PET-MAD-S 1.6 (machine-learned potential) gives Sc₃GeN₂ [P6₃/mmc, #194] (at 3 GPa) a volume per atom of 13.6 Å³/atom.

r²SCAN predicts that Ta₂CoIrGe₂ [Pmc2₁, #26] (+1.2% biaxial strain in the (100) plane) has a volume per atom of 14.8 Å³/atom.